Computed values

Formula  Space group  System  Theory  Remark  Total energy minus that of the Pm configuration in which 46% of pairs are unlike [meV/atom]
CdHgZn2Te4  No. 38  Cm atomic arrangement with 46% mixed pairs  DFT-HSE06  -  5.737
Al4NP2Sb  P1  -  DFT-HSE06  doubtful: it includes the strain energy of another functional's geometry  -19.89
Ni2Fe2Co2Pd  No. 8  R3m atomic arrangement with 25% mixed pairs  HSEsol  doubtful: it includes the strain energy of another functional's geometry  16.36
ZnAl2SnN4  P1  -  DFT-r2SCAN  -  -5.214